Simulation summary

At the HSE12s level, the (010) surface plane of InCu2Se2S (Cc, #9) (thickness t = 17.6 Å) shows a work function of 6.17 eV.
According to r2SCAN, the (110) surface plane of InPtMg (F-43m, #216) (thickness t = 11.1 Å) has a density of electronic states g(E) within roughly 0.2 eV on either side of the Fermi level of 0.468 states/eV per atom.